B1 magnesia, niobium substitutional on magnesium (Nb_{Mg}), charge +2, spin 1/2, about D4h symmetry, nucleus: Nb with 6 O at 2.00 to 2.09 Å, part of the defect and with the most spin; DD-PBE0 on HSE06 geometries (remark: transition-metal guests' couplings missed their lab check; much of the isotropic part may be the PAW potential's error; the PAW potential put a test molecule's isotropic part far off; the orbital term is left out, and may be large); A_iso(⁹³Nb): -290 MHz
m-zirconium oxide, complex formed by a niobium substitutional on zirconium and an oxygen vacancy (Nb_{Zr}–V_{O}), charge 0, spin 1/2, on the O site with 4 Zr at a mean 2.21 Å, about C1 symmetry, nucleus: Nb with 6 O at 2.04 to 2.26 Å, part of the defect and with the most spin; DD-PBE0 on HSE06 geometries (remark: transition-metal guests' couplings missed their lab check; much of the isotropic part may be the PAW potential's error; the PAW potential put a test molecule's isotropic part far off; the orbital term is left out, and may be large); A_iso(⁹³Nb): -160 MHz